CuPt-ordered GaAlAs2 (R3m, no. 160) by DFT (r2SCAN) (remark: doubtful: it includes the strain energy of another functional's geometry) → formation energy -0.54 eV per atom
SnGe3O4 (I4mm) by SevenNet-l3i5 (machine-learned potential) (remark: doubtful: it includes the strain energy of another functional's geometry) → formation energy -1.10 eV per atom
LaRhGe3 (I4mm) by DFT (PBEsol) → formation energy -0.82 eV per atom
monoclinic InSb3Te6 (Cm, no. 8), 2D form, 1 layer by PBE+D3(BJ) → formation energy -0.06 eV per atom